## Hg₃BeTe₄ in I4̄2m, valence-band holes
r2SCAN + SOC results
remark: The undoped crystal's own electrons and holes change the coefficient by 10 μV/K or more up to 10¹⁹ per cm³ at 600 K and up to 10¹⁹ at 900 K, and the second set's often at heavier doping and lower temperature too. Those values, of which some even have their sign reversed, hang on the gap, and on giving electrons and holes the same relaxation time. r2SCAN usually makes a gap too narrow. HSE06 gives these bands a gap of 0.60 eV
S at carrier concentration 1e+18 cm⁻³ and T = 600 K: 43 uV/K
S at carrier concentration 1e+19 cm⁻³ and T = 600 K: 320 uV/K
S at carrier concentration 1e+20 cm⁻³ and T = 600 K: 163 uV/K
S at carrier concentration 1e+21 cm⁻³ and T = 600 K: 54 uV/K

## CrPSe₃S in C2/m
r2SCAN+rVV10 results
average on-site force constant of Cr: 178 N/m
average on-site force constant of P: 289 N/m
average on-site force constant of Se: 133 N/m
average on-site force constant of S: 160 N/m

## BaSr₂Ge₃O₉ in P1̄, T = 600 K
r²SCAN results
third-order force as a percentage of the second-order force for classical thermal displacements: 23
percentage contribution of four-phonon processes to the scattering of heat-carrying phonons: 18
wave-like tunneling share of κL in percent: 45

## Ba₃PdAl₁₀O₂₀ in C2/m
r²SCAN results
max. phonon frequency: 989 cm⁻¹
zone-center wavenumber νLO of the highest longitudinal mode: 985 cm⁻¹
phonon band center: 439 cm⁻¹
Debye temperature θD from the average phonon frequency: 843 K
widest gap in the phonon density of states: 0 cm⁻¹
zero-point energy: 81.7 meV per atom

## Ti₃Pt₄Sb₄ in I4̄2m, T = 600 K
r²SCAN results
phonon frequency below which 50% of the heat is carried: 45 cm⁻¹
phonon frequency below which 90% of the heat is carried: 84 cm⁻¹

## BaAu₂O₄ in I4₁/a, T = 300 K
r²SCAN results
lattice heat conductivity: 12 W/mK
lattice contribution to thermal conductivity in the isotopically pure limit: 12 W/mK
κ_lat (grain size 100 nm): 6.4 W/mK
thermal diffusivity due to phonons: 5.4 mm²/s
volumetric heat capacity at constant volume: 2.15 MJ/(m³ K)
heat-capacity-weighted anharmonic phonon linewidth as a percentage of frequency: 1.5

## Mg₃V₂O₈ in Cmce
r²SCAN results
electron-phonon contribution to the band gap temperature coefficient at 300 K (fixed lattice): -0.72 meV/K
zero-point vibrational correction to the bandgap without lattice expansion: -821 meV
explicit electron-phonon contribution to the Eg shift at 300 K (zero-point plus thermal): -919 meV

## Ca₄PdO₆ in R3̄c
r²SCAN results
frequency of the most intense Raman mode: 600 cm⁻¹
integrated intensity of the strongest Raman line as a percentage of the total: 42
Raman scattering efficiency S of the strongest mode: 1200 ×10⁻⁹ per cm per sr
total Raman efficiency S_tot: 3000 ×10⁻⁹ per cm per sr
⟨ε∞⟩: 4.67

## MgMnCr₄Se₈ in F4̄3m, T = 600 K
r²SCAN results
lattice heat conductivity: 5.3 W/mK
lattice contribution to thermal conductivity in the isotopically pure limit: 5.4 W/mK
κ_lat (grain size 100 nm): 3.2 W/mK
thermal diffusivity due to phonons: 2.9 mm²/s
volumetric heat capacity at constant volume: 1.87 MJ/(m³ K)
heat-capacity-weighted anharmonic phonon linewidth as a percentage of frequency: 2.0

## Pd₂GeO₆ in C2/m
r2SCAN+rVV10 results
constant-volume specific heat (Cv, 298 K): 0.408 J g⁻¹ K⁻¹

## ZnIn₄P₄S in R3m, S 2p level, reference: 2H-TaS2, in space group 194
r²SCAN results
binding energy EB (E_VBM = 0): 161.71 eV
core-level binding energy shift: 0.90 eV
initial-state shift: 0.52 eV
final-state contribution to the core-level shift: 0.38 eV

## Co₂P₃O₁₀ in C2/c
r2SCAN+U results
remark: has imaginary modes
most imaginary phonon frequency: -171 cm⁻¹

## Ag2BeGeS4 in I-4
r²SCAN results
remark: signs depend on the cell's orientation
piezoelectric matrix element e14 (stress-charge form): 0.33 C/m²
piezoelectric matrix element e15 (stress-charge form): -0.02 C/m²
piezoelectric matrix element e31 (stress-charge form): 0.03 C/m²
piezoelectric matrix element e36 (stress-charge form): 0.05 C/m²

## SrPdGe₃ in I4mm
r²SCAN results
ħω_p,a: 5.7 eV
ħω_p,c: 4.1 eV

## NiPdGaF₆ in C2/c
r2SCAN+U results
average frequency weighted by the Ni partial VDOS: 232 cm⁻¹
average frequency weighted by the Pd partial VDOS: 104 cm⁻¹
average frequency weighted by the Ga partial VDOS: 252 cm⁻¹
average frequency weighted by the F partial VDOS: 312 cm⁻¹

## Ca₃In₂As₄ in Pnnm
r2SCAN+rVV10 and r2SCAN results
centre of the most intense infrared absorption band: 192 cm⁻¹
intensity of the strongest IR band: 611 km/mol
total infrared absorption intensity: 3114 km/mol
max. polar LO freq.: 260 cm⁻¹